| compound | space group | system | method | remark | mean size of an atom's magnetic moment [μB] | largest size of an atom's magnetic moment [μB] |
|---|---|---|---|---|---|---|
| Ru | P63/mmc | randomly placed Co atoms on Ru sites, 3.1 per 100 lattice sites, begun with parallel moments | LDA on PBEsol geometries | - | 0.00 | 0.06 |
| Ni3Al | Pm-3m | randomly placed Ni vacancies, 12.0 per 100 lattice sites, or 16% of the Ni sites, begun with parallel moments | LDA on PBEsol geometries | any ferromagnetism of this host is weak, and may not be real; a cell changed shape, which a film might not allow | 0.00 | 0.03 |
| OsSi | Pm$\bar{3}$m | antisite mixing between the sublattices, S = 0.75, where S = 1 is full order and S = 0 a random alloy, magnetic moments started ferromagnetic | r2SCAN on PBEsol geometries | the lattice partly rebuilt itself on relaxing; this functional tends to overestimate metals' moments; relaxed without spin | 0.00 | 0.06 |
| RuAl | Pm$\bar{3}$m | random substitution of aluminum by ruthenium, 12% of Al sites or 6.1 defects per 100 total sites, initial magnetic moments parallel | PBEsol | - | 0.06 | 1.31 |